Compound  System  Method  Remark  Result
aqueous oxidation of the Si-Sb bond of Si(OH)3-SbH2 (a cluster model of antimony-doped silicon) by HO2⁻  3 further explicit waters, etchant at 1 mol/L, multistep oxidation  r2SCAN-D4/SMD//B3LYP-D4  this method missed its lab check  G$_{rel}$ of the reactant complex (RC) at 25 °C, with the infinitely separated reactants set to zero -20.1 kJ mol⁻¹; Gibbs free energy change at 25 °C from the separated reactants to transition state 1 (Si-O bond-forming step) 19.0 kJ mol⁻¹; G(adduct intermediate) − G(separated reactants) at 25 °C -6.1 kJ mol⁻¹; Gibbs free energy change from the free reactants to the second transition state (Sb–O bond forms as the Si–Sb and O–O bonds break and hydrogen is transferred) at 25 °C -18.4 kJ mol⁻¹; G(product complex) − G(separated reactants) at 25 °C -435.2 kJ mol⁻¹
the aqueous cleavage of the Si-N bond of Si(OH)3-NH2 (a cluster model of silicon nitride) by HF  6 further explicit waters, etchant at 1 mol/L, associative path  ωB97M-V/SMD//B3LYP-D4  this method missed its lab check  G$_{rel}$ of the reactant complex (RC) at 25 °C, with the infinitely separated reactants set to zero -11.7 kJ mol⁻¹; Gibbs free energy change at 25 °C from the separated reactants to transition state 1 (Si-F bond-forming step) 17.9 kJ mol⁻¹; G(adduct intermediate) − G(separated reactants) at 25 °C -46.4 kJ mol⁻¹; Gibbs free energy of TS2 (Si–N bond cleavage with H transfer) relative to the separated reactants at 25 °C -26.7 kJ mol⁻¹; G(product complex) − G(separated reactants) at 25 °C -49.0 kJ mol⁻¹
aqueous oxidation of the Si-As bond of SiH2(OH)-AsH2 (a cluster model of arsenic-doped silicon) by peracetic acid with HF  3 further explicit waters, etchant at 1 mol/L, its parts already together, multistep oxidation  ωB97M-V/C-PCM//B3LYP-D4  this method missed its lab check  G$_{rel}$ of the reactant complex (RC) at 25 °C, with the infinitely separated reactants set to zero 23.1 kJ mol⁻¹; ΔG‡(TS1) vs. separated reactants (Si–O formation + H transfer, 25 °C) 66.9 kJ mol⁻¹; G(adduct intermediate) − G(separated reactants) at 25 °C 63.1 kJ mol⁻¹; ΔG(TS2) vs. separated reactants, As–O bond forming, Si–As and O–O bonds breaking, 2 H transfers, T = 25 °C 87.2 kJ mol⁻¹; G(product complex) − G(separated reactants) at 25 °C -380.5 kJ mol⁻¹
reaction of the F⁻ anion with the silicon nitride model compound Si(OH)$_{3}$-NHSiH$_{3}$ to break the Si–N bond under aqueous conditions  2 further explicit waters, etchant at 1 mol/L, associative path  PBE0-D3(BJ)/SMD//B3LYP-D4  this method missed its lab check  G$_{rel}$ of the reactant complex (RC) at 25 °C, with the infinitely separated reactants set to zero -3.8 kJ mol⁻¹; Gibbs free energy change at 25 °C from the separated reactants to transition state 1 (Si-F bond-forming step) 20.9 kJ mol⁻¹; relative Gibbs energy of intermediate 1 (adduct, 25 °C, separated reactants = 0) 16.1 kJ mol⁻¹; free energy of the hydrogen-transfer transition state TS2 with respect to the isolated reactants at 25 °C 46.4 kJ mol⁻¹; G(INT2, adduct) − G(separated reactants) at 25 °C 50.2 kJ mol⁻¹; relative free energy ΔG of the adduct INT3 at 25 °C with the separated reactants as reference 38.3 kJ mol⁻¹
hydrolysis of the Si-H bond of SiH(GeH$_{3}$)$_{2}$-H (a cluster model of SiGe) by water assisted by H$_{3}$PO$_{4}$ in aqueous solution  3 further explicit waters, etchant at 1 mol/L, direct path with no adduct  PBE0-D3(BJ)/SMD//B3LYP-D4  this method missed its lab check  G$_{rel}$ of the reactant complex (RC) at 25 °C, with the infinitely separated reactants set to zero 24.0 kJ mol⁻¹; free energy barrier measured from the isolated reactants at 25 °C for forming Si–O and breaking Si–H with 4 H transfers 127.2 kJ mol⁻¹; G(product complex) − G(separated reactants) at 25 °C -19.2 kJ mol⁻¹
water attack on SiH(SiH$_{3}$)(OH)-H (a cluster analogue of silicon) with Si–H bond rupture in aqueous media  3 further explicit waters, in pure water, associative path  ωB97M-V/SMD//B3LYP-D4  this method missed its lab check  G$_{rel}$ of the reactant complex (RC) at 25 °C, with the infinitely separated reactants set to zero 16.7 kJ mol⁻¹; G(adduct intermediate) − G(separated reactants) at 25 °C 94.7 kJ mol⁻¹; ΔG(TS2, Si–H cleavage + H transfer) vs. separated reactants at 25 °C 105.5 kJ mol⁻¹; G(product complex) − G(separated reactants) at 25 °C -71.0 kJ mol⁻¹
the aqueous oxidation of the Ge-Ge bond of GeH(OH)2-GeH3 (a cluster model of germanium) by ClO⁻  3 further explicit waters, etchant at 1 mol/L, multistep oxidation  ωB97M-V/SMD//B3LYP-D4  this method missed its lab check  G$_{rel}$ of the reactant complex (RC) at 25 °C, with the infinitely separated reactants set to zero 22.8 kJ mol⁻¹; G(adduct intermediate) − G(separated reactants) at 25 °C 33.7 kJ mol⁻¹; Gibbs energy of the second transition state relative to the separated reactants (Ge-O forms, Ge-Ge breaks and O-Cl breaks, 25 °C) 87.5 kJ/mol; G(product complex) − G(separated reactants) at 25 °C -343.1 kJ mol⁻¹
the aqueous cleavage of the Ta-O bond of TaO(OH)2-OTaO(OH)2 (a cluster model of Ta2O5) by HF  1 further explicit water, etchant at 1 mol/L, a path on which the metal first binds the new group  r2SCAN-D4/SMD//B3LYP-D4  this method missed its lab check; includes the metal's uptake of water; the metal may hold too few waters; forms with a further bridge, which can be much lower, were left out  G$_{rel}$ of the reactant complex (RC) at 25 °C, with the infinitely separated reactants set to zero -18.1 kJ mol⁻¹; ΔG‡(TS1) vs. separated reactants (Ta–F formation + H transfer, 25 °C) -3.2 kJ mol⁻¹; G(intermediate) − G(separated reactants) at 25 °C (bond intact, new non-aqua ligand on the metal) -75.3 kJ mol⁻¹; ΔG‡(TS2) with respect to the separated reactants for Ta–O bond scission at 25 °C -21.0 kJ mol⁻¹; G(product complex) − G(separated reactants) at 25 °C -23.1 kJ mol⁻¹